Relaxed structures from a DFT study of these cases:
- an N vacancy with added F near the interface of Si3N4 on Si(001)
- an N vacancy near the interface of Si3N4 on Si(001)

They can include metastable forms and reference structures, such as a clean host or a free molecule. Learned potentials proposed many of the starting structures, and made any amorphous part.

A periodic cell (FH18N71Si163, charge +1, net moment 1 μB), relaxed in HSE06:
253
Lattice="11.5491 0 0 0 11.5491 0 0.5542 0.4135 28.1478" pbc="T T T"
N 6.87 3.542 0.035
Si 6.56 8.944 0.038
N 11.412 5.023 0.142
N 6.52 10.631 0.086
H 0.149 5.966 0.367
N 4.14 0.215 0.547
N 4.058 3.911 0.478
Si 9.694 0.461 0.786
Si 9.919 4.567 1.006
Si 9.723 8.488 0.955
Si 2.498 3.452 1.158
Si 5.657 3.795 1.232
Si 2.534 11.521 1.221
Si 2.822 7.722 1.343
Si 5.628 11.41 1.392
Si 5.215 7.829 1.555
Si 9.954 2.366 2.217
Si 2.139 5.658 2.353
Si 9.775 6.41 2.381
Si 5.893 5.807 2.518
Si 9.638 10.215 2.477
Si 5.99 1.903 2.577
Si 2.166 9.642 2.572
Si 2.263 1.794 2.708
Si 5.717 9.683 2.921
Si 8.032 2.153 3.728
Si 0.192 6.055 3.702
Si 0.193 2.144 3.785
Si 7.88 6.057 3.778
Si 0.104 9.884 3.766
Si 3.974 5.772 3.894
Si 7.827 9.854 3.945
Si 4.145 1.925 4.057
Si 3.841 9.74 4.216
Si 0.18 4.106 5.108
Si 7.93 4.077 5.114
Si 0.171 7.927 5.141
Si 0.164 0.222 5.195
Si 7.896 0.267 5.229
Si 7.853 7.894 5.241
Si 4.048 3.924 5.302
Si 3.951 7.705 5.315
Si 4.006 0.121 5.498
Si 9.827 4.055 6.515
Si 9.81 0.175 6.603
Si 2.062 4.029 6.561
Si 6.022 4.03 6.559
Si 2.023 7.848 6.613
Si 5.93 7.842 6.598
Si 9.811 7.86 6.551
Si 2.012 0.201 6.689
Si 6.015 0.184 6.687
Si 9.812 2.148 7.915
Si 9.812 5.948 7.932
Si 5.98 2.146 7.979
Si 2.038 2.153 7.986
Si 2.054 5.931 7.957
Si 5.968 5.932 7.956
Si 2.066 9.767 7.976
Si 5.971 9.755 7.977
Si 9.806 9.765 7.952
Si 7.911 2.148 9.316
Si 11.685 2.148 9.348
Si 4.01 2.153 9.292
Si 7.888 5.948 9.31
Si 11.71 5.929 9.334
Si 4.01 5.955 9.283
Si 7.885 9.736 9.341
Si 4.018 9.773 9.307
Si 11.715 9.742 9.353
Si 4.017 0.185 10.593
Si 7.892 0.181 10.601
Si 11.713 0.173 10.625
Si 4.002 4.068 10.678
Si 7.883 4.065 10.711
Si 11.714 4.058 10.739
Si 4.015 7.843 10.698
Si 7.873 7.816 10.74
Si 11.725 7.813 10.745
Si 5.95 0.219 11.919
Si 2.102 0.202 11.952
Si 5.92 4.081 12.04
Si 9.796 11.67 11.968
Si 2.111 4.075 12.089
Si 9.797 4.068 12.091
Si 2.118 7.825 12.118
Si 5.919 7.825 12.101
Si 9.797 7.78 12.109
Si 2.139 2.1 13.347
Si 5.886 2.121 13.309
Si 9.8 2.056 13.27
Si 2.076 9.853 13.321
Si 5.983 9.868 13.277
Si 9.8 9.757 13.354
Si 2.138 5.922 13.594
Si 5.886 5.906 13.557
Si 9.802 5.913 13.594
Si 7.85 2.009 14.539
Si 11.722 2.027 14.593
Si 4.047 10.012 14.563
Si 7.87 9.734 14.681
Si 11.716 9.784 14.709
Si 4.022 2.183 14.775
Si 7.814 5.839 14.924
Si 11.764 5.922 14.983
Si 4.025 5.908 15.101
Si 7.864 11.708 15.938
Si 4.136 8.2 15.954
Si 11.652 11.731 16.02
Si 4.021 0.275 16.112
Si 7.846 3.732 16.085
Si 11.694 3.791 16.102
Si 7.788 7.862 16.15
Si 11.858 7.981 16.232
Si 3.975 3.789 16.556
H 9.642 9.819 17.122
Si 9.704 0.681 17.294
Si 9.772 3.14 17.287
Si 9.768 8.327 17.288
Si 2.381 8.672 17.375
Si 6.027 11.667 17.377
Si 2.006 11.8 17.39
Si 5.912 8.5 17.456
Si 6.138 3.188 17.639
Si 1.789 3.311 17.729
N 6.074 10.101 18.178
N 2.157 10.25 18.233
N 6.263 1.52 18.45
N 1.632 1.647 18.498
N 2.78 7.43 18.549
N 5.653 7.328 18.72
H 6.372 6.614 18.776
N 9.76 3.961 18.89
N 1.294 4.522 18.943
H 11.591 7.268 18.886
H 6.827 10.069 18.872
N 6.577 4.272 18.975
N 3.979 5.058 19.442
Si 4.182 6.795 19.394
N 11.199 9.902 19.43
Si 9.989 11.161 19.41
Si 1.364 7.387 19.532
Si 9.887 8.717 19.593
Si 8.175 4.043 19.681
Si 11.294 4.231 19.751
Si 1.314 10.169 19.758
Si 0.83 1.385 20.075
N 8.82 10.074 20.12
Si 6.402 1.633 20.191
Si 5.288 4.202 20.214
Si 2.42 4.937 20.245
N 10.745 0.826 20.3
H 10.134 1.584 20.582
N 7.742 2.624 20.647
N 1.695 8.772 20.552
N 4.999 2.566 20.723
N 0.494 2.937 20.7
N 1.711 6.373 20.811
H 4.13 10.016 20.799
N 1.735 11.557 20.796
N 9.354 7.755 20.963
H 6.231 8.553 21.027
N 8.346 5.047 21.09
N 10.906 5.074 21.24
N 4.17 7.149 21.17
N 6.086 0.446 21.465
Si 2.603 7.727 21.524
H 6.534 5.62 21.58
Si 8.433 9.196 21.577
N 5.735 5.004 21.676
Si 9.569 6.15 21.666
N 6.717 9.121 21.717
N 3.052 4.476 21.812
N 4.097 10.163 21.808
Si 11.162 3.526 22.039
Si 8.241 3.591 22.009
Si 4.923 1.576 22.127
Si 4.297 5.723 22.218
Si 2.792 11.241 22.157
Si 5.797 10.454 22.263
F 2.64 1.963 22.359
N 9.726 2.764 22.37
H 11.604 8.72 22.454
H 11.024 11.614 22.764
Si 2.31 3.467 22.919
N 11.325 7.953 23.052
N 2.433 8.071 23.116
N 9.012 9.545 23.212
N 0.68 3.282 23.296
N 9.277 6.421 23.403
N 7.962 3.811 23.723
N 8.206 0.936 23.849
N 5.325 1.924 23.781
Si 9.832 8.081 23.822
N 2.187 10.842 23.762
N 10.916 11.553 23.775
Si 9.073 2.417 23.913
N 4.241 5.961 23.931
Si 1.12 7.439 23.938
N 6.082 10.754 23.971
N 1.391 5.807 24.166
Si 9.249 11.083 24.162
H 4.456 7.88 24.253
Si 2.709 9.223 24.335
Si 6.571 0.82 24.426
N 3.048 3.581 24.404
Si 8.393 5.335 24.484
H 0.641 5.295 24.625
N 4.33 8.783 24.7
Si 0.832 11.563 24.725
Si 2.866 5.266 24.829
Si 11.926 2.776 24.879
N 7.046 6.301 24.892
Si 5.513 5.622 25.03
N 10.233 2.521 25.096
Si 4.424 2.779 25.051
N 1.422 8.458 25.317
Si 5.584 9.734 25.291
N 1.305 1.515 25.477
N 10.11 8.408 25.54
N 5.221 4.111 25.767
N 8.81 10.834 25.833
N 11.914 4.082 25.973
N 9.106 4.91 26.017
N 11.919 10.738 26.1
N 6.556 0.988 26.152
Si 11.668 9.066 26.239
N 3.907 1.715 26.289
Si 10.264 3.728 26.289
N 6.986 8.831 26.276
Si 8.827 9.227 26.347
N 2.825 5.351 26.549
Si 6.778 7.067 26.454
N 4.732 10.569 26.478
N 5.214 6.478 26.579
Si 2.299 1.724 26.93
Si 5.022 0.614 26.981
H 4.049 10.014 26.975
Si 7.988 11.928 27.014
Si 4.461 5.03 27.092
Si 1.414 4.572 27.206
H 10.159 3.233 27.658
Si 8.587 5.1 27.697
N 7.795 6.599 27.706
Si 11.983 11.1 27.792
N 9.006 1.313 27.895
N 2.08 3.175 27.94
N 11.589 9.288 27.991
N 2.02 11.895 27.976
H 7.761 2.988 28.12
H 8.394 7.33 28.075
H 2.996 8.317 28.061
N 8.844 9.012 28.053

A periodic cell (FH18N71Si163), relaxed in HSE06:
253
Lattice="11.5491 0 0 0 11.5491 0 0.5542 0.4135 28.1478" pbc="T T T"
N 6.884 3.546 0.043
Si 6.561 8.944 0.014
N 6.528 10.63 0.081
N 11.426 5.031 0.166
H 0.163 5.977 0.38
N 4.144 0.223 0.535
N 4.068 3.899 0.476
Si 9.694 0.47 0.769
Si 9.728 8.506 0.938
Si 9.922 4.585 1.008
Si 2.508 3.445 1.154
Si 5.665 3.793 1.23
Si 2.538 11.525 1.203
Si 2.829 7.718 1.339
Si 5.63 11.409 1.375
Si 5.223 7.832 1.545
Si 9.954 2.373 2.209
Si 2.148 5.654 2.35
Si 9.782 6.427 2.381
Si 5.896 5.811 2.513
Si 9.644 10.224 2.469
Si 5.994 1.899 2.572
Si 2.171 9.644 2.56
Si 2.268 1.79 2.705
Si 5.718 9.685 2.912
Si 8.035 2.153 3.724
Si 0.199 6.056 3.7
Si 0.196 2.143 3.778
Si 7.884 6.061 3.774
Si 0.109 9.884 3.759
Si 3.98 5.774 3.893
Si 7.831 9.855 3.936
Si 4.149 1.923 4.054
Si 3.844 9.742 4.208
Si 0.184 4.105 5.104
Si 7.933 4.079 5.11
Si 0.177 7.928 5.138
Si 0.168 0.221 5.19
Si 7.899 0.266 5.225
Si 7.856 7.897 5.238
Si 4.052 3.923 5.299
Si 3.954 7.707 5.312
Si 4.01 0.119 5.495
Si 9.83 4.054 6.513
Si 9.815 7.859 6.547
Si 9.814 0.173 6.6
Si 2.065 4.027 6.559
Si 6.026 4.029 6.558
Si 2.028 7.848 6.613
Si 5.934 7.843 6.597
Si 2.015 0.2 6.687
Si 6.018 0.181 6.685
Si 9.815 2.146 7.913
Si 9.815 5.947 7.931
Si 5.983 2.144 7.978
Si 2.042 2.151 7.985
Si 2.058 5.929 7.957
Si 5.971 5.932 7.955
Si 2.069 9.766 7.977
Si 5.974 9.754 7.978
Si 9.809 9.763 7.952
Si 7.914 2.145 9.316
Si 11.688 2.144 9.348
Si 4.014 2.151 9.293
Si 7.891 5.945 9.31
Si 11.712 5.927 9.335
Si 4.014 5.952 9.285
Si 7.888 9.733 9.342
Si 4.021 9.77 9.309
Si 11.717 9.739 9.355
Si 4.019 0.182 10.596
Si 7.893 0.178 10.603
Si 11.714 0.17 10.627
Si 4.006 4.064 10.681
Si 7.886 4.061 10.712
Si 11.716 4.053 10.741
Si 4.018 7.84 10.702
Si 7.875 7.814 10.743
Si 11.727 7.809 10.748
Si 5.952 0.213 11.923
Si 2.103 0.199 11.955
Si 5.924 4.075 12.045
Si 9.797 11.666 11.972
Si 2.114 4.07 12.091
Si 9.798 4.062 12.094
Si 2.12 7.821 12.123
Si 5.921 7.821 12.107
Si 9.798 7.776 12.114
Si 5.887 2.114 13.315
Si 9.798 2.05 13.276
Si 2.079 9.849 13.325
Si 5.986 9.864 13.285
Si 2.139 2.095 13.352
Si 9.802 9.752 13.361
Si 2.14 5.916 13.599
Si 5.888 5.901 13.564
Si 9.802 5.907 13.598
Si 7.849 1.997 14.549
Si 11.721 2.025 14.598
Si 4.05 10.007 14.572
Si 7.873 9.727 14.691
Si 11.72 9.784 14.713
Si 4.022 2.177 14.781
Si 7.815 5.827 14.933
Si 11.763 5.918 14.987
Si 4.026 5.897 15.109
Si 4.138 8.19 15.956
Si 7.869 11.699 15.956
Si 11.659 11.731 16.027
Si 4.027 0.27 16.122
Si 7.83 3.718 16.096
Si 11.683 3.788 16.108
Si 7.797 7.851 16.159
Si 11.866 7.979 16.233
Si 3.969 3.776 16.568
H 9.653 9.818 17.105
Si 9.714 0.676 17.308
Si 9.758 3.133 17.295
Si 9.78 8.329 17.294
Si 2.39 8.668 17.383
Si 6.032 11.653 17.399
Si 2.013 11.799 17.403
Si 5.914 8.476 17.462
Si 6.127 3.158 17.661
Si 1.776 3.308 17.736
N 6.078 10.077 18.177
N 2.168 10.244 18.229
N 6.265 1.5 18.468
N 1.628 1.653 18.498
N 2.779 7.41 18.54
N 5.642 7.287 18.705
H 6.358 6.57 18.764
N 9.732 3.948 18.894
N 1.269 4.518 18.939
H 11.595 7.279 18.884
H 6.806 10.048 18.897
N 6.545 4.249 18.985
N 3.953 5.02 19.443
Si 4.172 6.755 19.392
N 11.23 9.908 19.437
Si 10.02 11.165 19.431
Si 1.367 7.389 19.535
Si 9.919 8.726 19.597
Si 8.142 4.028 19.694
Si 11.271 4.222 19.751
Si 1.355 10.187 19.784
Si 0.864 1.382 20.109
N 8.846 10.076 20.12
Si 6.367 1.608 20.237
Si 5.244 4.134 20.234
N 10.772 0.823 20.326
Si 2.393 4.923 20.253
N 1.72 8.766 20.543
H 10.162 1.572 20.634
N 4.945 2.507 20.726
N 7.704 2.624 20.668
N 0.477 2.947 20.714
N 1.701 6.37 20.811
N 1.795 11.568 20.785
H 4.098 9.701 20.897
N 9.37 7.756 20.953
H 6.266 8.488 21.04
N 8.321 5.05 21.092
N 10.882 5.083 21.222
N 4.168 7.115 21.161
N 6.085 0.399 21.458
Si 2.612 7.722 21.528
H 6.503 5.58 21.554
Si 8.45 9.192 21.572
N 5.712 4.958 21.68
Si 9.552 6.151 21.655
N 6.747 9.078 21.712
N 3.024 4.471 21.821
N 4.116 10.05 21.849
Si 8.207 3.594 22.02
Si 11.133 3.55 22.047
Si 4.773 1.427 22.117
Si 2.985 11.367 22.144
Si 4.283 5.697 22.219
Si 5.797 10.407 22.232
F 2.352 2 22.365
N 9.703 2.772 22.368
H 11.623 8.724 22.465
H 11.039 11.611 22.751
Si 2.246 3.494 22.934
N 11.339 7.952 23.054
N 2.443 8.057 23.118
N 9.031 9.551 23.204
N 0.608 3.412 23.345
N 9.274 6.43 23.395
N 7.953 3.821 23.735
N 8.207 0.935 23.844
N 5.316 1.908 23.759
Si 9.844 8.086 23.814
N 2.229 10.871 23.751
N 10.931 11.569 23.763
Si 9.059 2.421 23.915
N 4.239 5.953 23.931
Si 1.133 7.452 23.952
N 6.093 10.735 23.951
N 1.394 5.825 24.207
Si 9.263 11.094 24.151
H 4.449 7.88 24.261
Si 2.721 9.26 24.292
Si 6.553 0.819 24.389
N 3.032 3.577 24.4
Si 8.391 5.347 24.479
H 0.633 5.306 24.634
N 4.323 8.776 24.721
Si 0.871 11.568 24.692
Si 2.869 5.26 24.837
Si 11.898 2.791 24.89
N 7.042 6.308 24.889
Si 4.426 2.763 25.01
Si 5.513 5.613 25.023
N 10.208 2.523 25.112
N 1.434 8.489 25.307
Si 5.58 9.739 25.272
N 1.299 1.535 25.466
N 10.119 8.412 25.534
N 5.216 4.099 25.753
N 8.823 10.838 25.827
N 11.892 4.074 26.015
N 9.103 4.933 26.017
N 6.557 0.979 26.133
N 11.925 10.761 26.08
Si 11.679 9.089 26.218
N 3.906 1.722 26.281
Si 10.24 3.732 26.298
N 6.992 8.832 26.277
Si 8.836 9.231 26.335
Si 6.774 7.067 26.449
N 4.747 10.569 26.479
N 2.828 5.339 26.56
N 5.218 6.462 26.582
Si 2.3 1.735 26.911
H 4.019 10.03 26.925
Si 5.023 0.621 26.96
Si 7.984 11.929 26.994
Si 4.467 5.009 27.083
Si 1.413 4.573 27.219
H 10.091 3.245 27.667
Si 8.59 5.115 27.696
N 7.785 6.606 27.714
Si 11.985 11.117 27.766
N 8.993 1.313 27.895
N 2.082 3.174 27.951
N 8.848 9.014 28.045
N 11.592 9.31 27.977
N 2.021 11.906 27.966
H 7.774 2.992 28.118
H 8.395 7.34 28.061
H 2.997 8.305 28.058
